First-principles data

[PBE0-D3(BJ)//ωB97X-D3(BJ)] the gas-phase dissociation NiCl2(OH2) → NiCl(OH2) + Cl (remark: not checked against measurements): bond strength (BDE, 0 K) = 3.43 eV
[PBE0-D3(BJ)//ωB97X-D3(BJ)] gas-phase Rh(PF3)2 fragmentation yielding Rh(PF3) and PF3 (remark: not checked against measurements): bond strength (BDE, 0 K) = 1.58 eV
[ωB97M-V//ωB97X-D3(BJ)] I atom loss from gaseous POI to form PO (remark: not checked against measurements): bond strength (BDE, 0 K) = 2.26 eV
[ωB97M-V//ωB97X-D3(BJ)] the gas-phase dissociation Hdmamp → CH2NMe2 + (CH3)2COH, parent molecule: 1-dimethylamino-2-methyl-2-propanol (remark: not checked against measurements): bond strength (BDE, 0 K) = 3.22 eV